{"compound": "As on Mo's site in free-standing monolayer 2H-MoS2", "method": "dielectric-dependent range-separated hybrid r²SCAN", "upper limit of the stable charge-state range [e]": 1, "lower limit of the stable charge-state range [e]": -1}
{"compound": "rutile MgF₂", "system": "Mg-site C", "method": "DD-RSH-CAM", "max. stable charge state q [e]": 2, "lower limit of the stable charge states [e]": -4}
{"compound": "InAlP2", "space_group": "P-4m2", "system": "Zn on Al's site", "method": "DD-RSH-CAM", "remark": "this method missed its lab check", "max. stable charge state q [e]": 0.00, "lower limit of the stable charge states [e]": -1}
{"compound": "Al8SbAs7", "space_group": "F-43m", "system": "Sr on Al's site, an ordered alloy, on the 16e site with 4 As neighbours at a mean 2.48 Å", "method": "DFT-HSE06", "remark": "a further charge may be stable; not checked against measurements", "max. stable charge state q [e]": 0.00, "lower limit of the stable charge states [e]": -1}
{"compound": "C-type La₂O₃", "system": "interstitial Ar atom", "method": "DFT-HSE06", "remark": "the carriers may be the host's own; a lower state may be missing; a charge may not be stable; the guest may have taken a host atom's site; a further charge may be stable; this method missed its lab check", "max. stable charge state q [e]": 2}
{"compound": "Ga7AlAs8", "space_group": "F-43m", "system": "Mo on Al's site, an ordered alloy", "method": "DD-RSH-CAM", "max. stable charge state q [e]": 1, "lower limit of the stable charge states [e]": -1}
{"compound": "cubic Sc2O3", "space_group": "Ia-3", "system": "Ir on Sc's site, on the 8a site with 6 O neighbours at a mean 2.12 Å", "method": "r²SCAN with HSE06 band edges", "remark": "a further charge may be stable", "max. stable charge state q [e]": 3, "lower limit of the stable charge states [e]": -4}
{"compound": "ferroelectric LiNbO3", "space_group": "R3c", "system": "Pt on Nb's site", "method": "r²SCAN with HSE06 band edges", "remark": "a charge may not be stable; the carriers may be the host's own; a further charge may be stable", "max. stable charge state q [e]": 5}
{"compound": "zircon (ZrSiO₄)", "system": "interstitial Ru atom", "method": "DD-RSH-CAM", "remark": "a lower state may be missing; the carriers may be the host's own; a charge may not be stable; a further charge may be stable; this method missed its lab check", "max. stable charge state q [e]": 5}
{"compound": "InAl₃As₄", "space_group": "P-43m", "system": "In-site P, chemically ordered alloy", "method": "DFT-HSE06", "max. stable charge state q [e]": 2, "lower limit of the stable charge states [e]": -1}
{"compound": "cristobalite-like GeSe₂", "space_group": "I-42d", "system": "Ge-site Co", "method": "r²SCAN+rVV10 with HSE06 band edges", "remark": "a further charge may be stable; this method missed its lab check", "max. stable charge state q [e]": 1, "lower limit of the stable charge states [e]": -2}
{"compound": "InAl7N8", "space_group": "Cm", "system": "Pt on In's site, an ordered alloy", "method": "r²SCAN with HSE06 band edges", "remark": "a charge may not be stable", "max. stable charge state q [e]": 3}
{"compound": "2H-MoSe₂", "space_group": "P6₃/mmc", "system": "Mo-site Gd", "method": "DFT-HSE06", "remark": "not checked against measurements", "max. stable charge state q [e]": 0.00}
{"compound": "MgZnO2", "space_group": "Pmc21", "system": "interstitial N, an ordered alloy", "method": "DFT-HSE06", "remark": "a lower state may be missing; a further charge may be stable; this method missed its lab check", "max. stable charge state q [e]": 3, "lower limit of the stable charge states [e]": -1}
{"compound": "MgZn₃Se₄", "space_group": "P-43m", "system": "Zn-site Re, chemically ordered alloy", "method": "DD-RSH-CAM", "remark": "a charge may not be stable", "max. stable charge state q [e]": 3}
{"compound": "Ti interstitial embedded within the layer of free-standing monolayer TiS₃", "method": "dielectric-dependent range-separated hybrid r²SCAN", "upper limit of the stable charge-state range [e]": 2, "lower limit of the stable charge-state range [e]": 0.00}
{"compound": "zinc-blende BP", "system": "B-site Gd", "method": "DD-RSH-CAM", "max. stable charge state q [e]": 1, "lower limit of the stable charge states [e]": 0.00}
{"compound": "Ga3AlP4", "space_group": "P-43m", "system": "vanadium (V, which isn't a vacancy) on Al's site, an ordered alloy", "method": "DD-RSH-CAM", "remark": "this method missed its lab check", "max. stable charge state q [e]": 0.00, "lower limit of the stable charge states [e]": -1}
{"compound": "Zn2SnO4", "space_group": "P4122", "system": "As on O's site, on the 8d site with 3 Zn + 1 Sn neighbours at a mean 2.04 Å", "method": "r²SCAN with HSE06 band edges", "remark": "a lower state may be missing; a further charge may be stable; this method missed its lab check", "max. stable charge state q [e]": 5, "lower limit of the stable charge states [e]": -1}
{"compound": "Al₄Sb₃As", "space_group": "P-43m", "system": "interstitial H atom, chemically ordered alloy", "method": "DFT-HSE06", "remark": "a lower state may be missing", "max. stable charge state q [e]": 1, "lower limit of the stable charge states [e]": -1}
{"compound": "luzonite Ga₃AlAs₄", "system": "Ga-site Sb, chemically ordered alloy", "method": "DD-RSH-CAM", "max. stable charge state q [e]": 2}
{"compound": "zinc-blende GeSi", "space_group": "F-43m", "system": "Ca on Ge's site", "method": "DD-RSH-CAM", "max. stable charge state q [e]": 1}
{"compound": "YAG (Y3Al5O12)", "space_group": "Ia-3d", "system": "Ce on Y's site", "method": "r²SCAN with HSE06 band edges", "remark": "a further charge may be stable; not checked against measurements", "max. stable charge state q [e]": 1}
{"compound": "α-quartz GeO₂", "space_group": "P3₁21", "system": "O-site Br", "method": "DD-RSH-CAM", "remark": "a further charge may be stable; the carriers may be the host's own; a charge may not be stable; this method missed its lab check", "max. stable charge state q [e]": 3}
{"compound": "greenockite (CdS)", "system": "S-site Bi", "method": "r²SCAN+rVV10 with HSE06 band edges", "remark": "a further charge may be stable; this method missed its lab check", "max. stable charge state q [e]": 3, "lower limit of the stable charge states [e]": -1}
{"compound": "cubic BAs", "space_group": "F-43m", "system": "B-site Pd", "method": "DD-RSH-CAM", "max. stable charge state q [e]": 1, "lower limit of the stable charge states [e]": -1}
{"compound": "InP", "system": "In-site Ce", "method": "r²SCAN+rVV10 with HSE06 band edges", "remark": "not checked against measurements", "max. stable charge state q [e]": 1, "lower limit of the stable charge states [e]": 0.00}
{"compound": "ferroelectric LiTaO₃", "space_group": "R3c", "system": "Ta-site Ni", "method": "DFT-HSE06", "remark": "a further charge may be stable; the carriers may be the host's own; a charge may not be stable; this method missed its lab check", "max. stable charge state q [e]": 3}
{"compound": "Pb₂ZrTiO₆", "space_group": "R3m", "system": "interstitial Pd atom", "method": "DD-RSH-CAM", "remark": "a further charge may be stable; a lower state may be missing; this method missed its lab check", "max. stable charge state q [e]": 4, "lower limit of the stable charge states [e]": 0.00}
{"compound": "ZrO2", "space_group": "Pca21", "system": "Ce on Zr's site", "method": "r²SCAN with HSE06 band edges", "remark": "a further charge may be stable; not checked against measurements", "max. stable charge state q [e]": 0.00}
{"compound": "MgZn₇Se₈", "space_group": "F-43m", "system": "Mg-site Re, chemically ordered alloy", "method": "DD-RSH-CAM", "remark": "a charge may not be stable", "max. stable charge state q [e]": 3}
{"compound": "MgZnSe₂", "space_group": "P-4m2", "system": "Zn-site Pb, chemically ordered alloy", "method": "DD-RSH-CAM", "remark": "a further charge may be stable", "max. stable charge state q [e]": 2, "lower limit of the stable charge states [e]": 0.00}